Calculated properties

sillenite-type Bi12GeO20, on the r2SCAN structure | LC-ωPBE | calculated band gap: 8.39 eV; vs experimental value: optical gap = 3.0 eV (absorption edge, approximate)
Cs2Sb (Pnma, no. 62), on the r2SCAN+rVV10 structure | HSE06 | calculated band gap: 0.89 eV